Calculated properties

the gas-phase dissociative electron attachment e⁻ + SnCl(NMe2) → SnCl⁻ + NMe2 was studied in r²SCAN-D4//ωB97X-D3(BJ) (remark: not checked against measurements), where its thermochemical threshold energy at 0 K equals 1.18 eV.

The reaction HfCl4 → HfCl3* + Cl* at a full inhibitor layer of ethanol (bound by EtOH → C2H5O* + H*; 5.1 per nm²), less one molecule per cell, on bare C54-TiSi2(001) (1.57 nm² cell, gas at 10 Pa) was studied in transition-state theory on optB88-vdW//r²SCAN+rVV10 (remark: not checked against measurements; from a constrained structure, not a true saddle; the inhibitors move aside, over an unknown barrier; the product can fall back, so it assumes a further step that takes 1 s; the slab has a lower form; with estimated vibrations), where its log10 of the net rate per site in s⁻¹, ignoring competing reactions (150 °C) equals -1.9, its log10 of the net rate per site in s⁻¹, ignoring competing reactions (250 °C) equals -4.2 and its log10 of the net rate per site in s⁻¹, ignoring competing reactions (350 °C) equals -5.7.

gaseous MoO2HCl (name: chlorohydridodioxomolybdenum) was studied in CCSD(T)//ωB97X-D3(BJ) (remark: not checked against measurements), where its vertical ionization energy equals 12.16 eV, its adiabatic ionization energy (the cation is rearranged) equals 9.02 eV, its vertical electron affinity equals 1.75 eV, its adiabatic electron affinity equals 2.40 eV and its anion vertical detachment energy equals 2.72 eV.

Within r²SCAN+rVV10//rev-vdW-DF2, RuCl2(CO)2 adsorbed on Ru(0001) already carrying 9.8 O adatoms per square nanometre (1.02 nm² cell) (remark: the same calculation in rev-vdW-DF2 missed its lab check on clean surfaces) is found to have a formation energy (against Ru(s), CH4(g), H2O(g), HCl(g) and H2(g)) of 2.29 eV and a change in adsorption energy from the clean surface (positive if weaker) of 2.48 eV.

a free-standing (111) film of 5 cation layers cut from polar orthorhombic (Pca21) HfO2 (polar axis c, with 1 H2O taken up on each face and 1 × (H⁺ taken off on the positive face and H⁺ added on the negative face) per 45 Å² cell) was studied in PBEsol on r²SCAN+rVV10 geometries (remark: not checked against measurements), where its surface energy (mean of both faces, relative to the crystal and free H2O at 0 K) equals 0.76 J/m², its energy relative to the bulk monoclinic (P21/c) phase and free H2O at 0 K equals 271.9 meV per cation, its energy of the crystal that it was cut from relative to the bulk monoclinic (P21/c) phase equals 60.0 meV per cation and its energy change from the bare film (per cell, taking up H2O, negative if favorable) equals -3.736 eV.

Boron-site sodium in zinc-blende boron monophosphide in F$\bar{4}$3m was studied in r2SCAN meta-GGA, where its local moment on the Na atom (charge -1, in its PAW sphere) equals 0.01 μB.

the gas-phase reaction Ru(cod)(CO)3 → Ru(CO)3 + cod (cod: 1,5-cyclooctadiene) was studied in RPBE//PBE0-D3(BJ) (remark: not checked against measurements), where its reaction enthalpy at 298 K equals 151.7 kJ/mol.

Within a collision-limit estimate on ωB97M-V//PBE0-D3(BJ) with Lindemann falloff, the gas-phase reaction Al(N(CH3)2)F2 → AlF2 + N(CH3)2 (remark: not checked against measurements) is found to have a log10 of an upper bound on the rate constant in s⁻¹ (300 °C, in 100 Pa of N2) of -16.4.

Within RPBE, Al2 cluster adsorbed on clean TiN(100) (most stable cluster geometry obtained, surface reaction not included) (remark: the same calculation in r2SCAN+rVV10 missed its lab check) is found to have a binding energy per atom against isolated adatoms (positive if bound) of 0.39 eV, an energy to detach one atom as an isolated adatom of 0.79 eV, an energy per atom relative to the bulk metal of 0.67 eV and a binding energy per atom against free atoms (positive if bound) of 2.49 eV.

An In atom (bonded to 4 O; to 6 O without the defect; 2.98 Å from the defect) at an O vacancy holding two H (charge 0; as two H on metals; the missing O was bonded to 3 In and 1 Zn; nearest metals In at 2.1 Å, In at 2.1 Å, In at 2.1 Å, In at 3.3 Å and In at 3.8 Å) in a-In–Ga–Zn–O with cation ratio In:Ga:Zn = 4:1:1 was studied in r2SCAN meta-GGA (remark: not checked against measurements; a learned potential made the glass; includes a lasting rearrangement of the glass; with the core hole its sign may differ), where its initial-state In 1s binding-energy shift (relative to its element's mean in the defect-free film) equals 0.30 eV and its initial-state In 1s binding-energy shift (relative to the same atom without the defect) equals 0.15 eV.

Within r²SCAN-D4//ωB97X-D3(BJ), the gas-phase dissociative electron attachment e⁻ + AlH2(tBu) → AlH2 + tBu⁻ (remark: not checked against measurements) is found to have a thermochemical threshold energy at 0 K of 2.77 eV.

Within DFT (PBEsol), the band of the Ge-H stretch of GeH bonded to three Ge (one mode per cell) at the reacting site before the step Ge-H* + SiMe3(NMe2) → Ge-SiMe3* + HNMe2 on Ge(100)-(2×1), with one H on each dimer atom (1.3 nm² cell) (remark: not checked against measurements; rough, from few k-points) is found to have an infrared intensity (per cell, summed over both in-plane directions) of 38 km/mol.

Within HSE06 hybrid DFT, substitutional copper in Si (elemental silicon) (spin-polarized, total moment 1 μB at charge state 0 and 0 μB at charge state -1) (remark: the spin is unsure; a lower electronic state was found; such values missed their lab check) is found to have a relaxation energy (charge 0, from the geometry of charge -1) of 0.13 eV, a Huang Rhys factor (charge 0, from the geometry of charge -1) of 9.6, an effective phonon energy (charge 0, along the 0/-1 configuration coordinate) of 14 meV, a relaxation energy (charge -1, from the geometry of charge 0) of 0.24 eV, a Huang Rhys factor (charge -1, from the geometry of charge 0) of 14 and an effective phonon energy (charge -1, along the 0/-1 configuration coordinate) of 18 meV.

a freestanding (111)-oriented Hf$_{0.5}$Zr$_{0.5}$O$_{2}$ thin film 8 cation layers thick, cut from the ferroelectric orthorhombic Pca2_1 phase (polar axis along c, alternating Hf and Zr planes, clean surfaces) was studied in r²SCAN+rVV10 (remark: not checked against measurements), where its mean bond length in cation layer 1 (counted from the polarization's positive face) equals 2.109 Å, its mean bond length in cation layer 2 (counted from the polarization's positive face) equals 2.130 Å, its mean bond length in cation layer 3 (counted from the polarization's positive face) equals 2.132 Å, its mean bond length in cation layer 4 (counted from the polarization's positive face) equals 2.131 Å, its mean bond length in cation layer 5 (counted from the polarization's positive face) equals 2.131 Å and its mean bond length in cation layer 6 (counted from the polarization's positive face) equals 2.130 Å.

Within scalar-relativistic r²SCAN, the S + Ir system (two neutral atoms in free space) (lowest unrestricted SCF solution located) is found to have a net number of unpaired spins (1.3 Å apart) of 1, a net number of unpaired spins (1.4 Å apart) of 1, a net number of unpaired spins (1.5 Å apart) of 1, a net number of unpaired spins (1.6 Å apart) of 1, a net number of unpaired spins (1.8 Å apart) of 3 and a net number of unpaired spins (2 Å apart) of 3.

gold adatom on a single layer of GaSe in vacuum, with no substrate was studied in r²SCAN+rVV10 (remark: not checked against measurements), where its binding energy of the free neutral atom to the sheet (positive if bound) equals 0.93 eV.

an isolated pair of neutral Zn and Sn atoms (lowest electronic state found, classical scattering by the repulsive part of the potential, Zn striking Sn at rest, by laboratory energy) was studied in scalar-relativistic r²SCAN (remark: not checked against measurements), where its nuclear stopping cross section (at 155 eV) equals 315 eV Å², its nuclear stopping cross section (at 465 eV) equals 609 eV Å², its nuclear stopping cross section (at 1551 eV) equals 1110 eV Å² and its nuclear stopping cross section (at 4652 eV) equals 1750 eV Å².

Within r²SCAN+rVV10, a free-standing (100) film of 6 cation layers cut from θ (C2/m) Al2O3 (indexed on a 11.8 × 2.9 × 5.6 Å cell, 2×1 cell, with 2 HCl taken up on each face per 33 Å² cell) (remark: not checked against measurements) is found to have a spacing between cation layers 1 and 2 (counted from the surface, mean of both faces) of 2.852 Å, a spacing between cation layers 2 and 3 (counted from the surface, mean of both faces) of 2.867 Å and a spacing between cation layers 3 and 4 (counted from the surface, mean of both faces) of 2.843 Å.

the Σ33 (441)[1-10] symmetric tilt grain boundary in bcc Mo was studied in PBEsol + Landauer transport (remark: the same calculation in r2SCAN missed its lab check), where its specific resistance equals 0.790 fΩ m², its mean electron reflection probability equals 49.0 % and its Landauer conductance per area equals 0.6203 ×10¹⁵ S/m².

Within RPBE on rescaled r²SCAN geometries, a free-standing 1.04 nm diameter [100] nanowire of CoSi2 in Fm-3m (36 atoms per repeat, as Co12Si24, 300 K, current along the wire) (remark: not checked against measurements) is found to have a ballistic conductance (Fermi level shifted by -0.2 eV) of 3.11 G₀, a ballistic conductance (Fermi level shifted by -0.1 eV) of 3.56 G₀, a ballistic conductance (Fermi level shifted by +0.1 eV) of 3.16 G₀ and a ballistic conductance (Fermi level shifted by +0.2 eV) of 5.12 G₀.

Within r²SCAN ΔSCF, a Mo atom (bonded to 1 O at 2.22 Å, 10 Mo at 2.66 to 3.30 Å and 1 Si at 2.97 Å; in the electrode's outer plane) in a stack of amorphous SiO$_{2}$ sandwiched between Mo(110) electrodes with 1.8 additional O atoms/nm² (remark: atoms' shifts narrowly missed their lab check; one small model of the interface; the stack has a lower, rebuilt form) is found to have a core-level Mo 3d5/2 binding energy (from the Fermi level, calibrated to one measured line) of 228.11 eV and a core-level Mo 3d binding-energy shift (relative to the mean line inside the electrode) of 0.04 eV.

Within r2SCAN meta-GGA, Ge on Zn's site in ZnInGaO4 in R3m is found to have a distance from the Ge atom to its nearest neighbour, O (charge +2) of 1.80 Å and a displacement of the Ge atom from the lattice site (charge +2) of 0.06 Å.

Tricarbonyl(trimethylenemethane)ruthenium adsorbed on a full inhibitor layer of (dimethylamino)trimethylsilane (bound by SiMe3(NMe2) → SiC5H14N* + ½ H2; 2.0 per nm²) on pristine W(110) (1.48 nm² supercell) was studied in transition-state theory on optB88-vdW//r²SCAN+rVV10 (remark: not checked against measurements; it binds more strongly between the inhibitors; with estimated vibrations), where its log10 of the rate constant of molecular desorption in s⁻¹ (150 °C) equals 12.7.

Within r²SCAN + Boltzmann transport with a constant mean free path, hexagonal GeNb$_{3}$S$_{6}$ in P6$_{3}$/mcm (structure optimized with r2SCAN) (remark: this method missed its lab check; so anisotropic that a polycrystal's value can lie far from the mean) is found to have an ordinary weak-field Hall coefficient at 295 K (negative if electron-like) (field along a) of 10.7 ×10⁻¹⁰ m³/C, an ordinary weak-field Hall coefficient at 295 K (negative if electron-like) (field along c) of 14.7 ×10⁻¹⁰ m³/C and an ordinary weak-field Hall coefficient at 295 K (negative if electron-like) (averaged over directions) of 12.0 ×10⁻¹⁰ m³/C.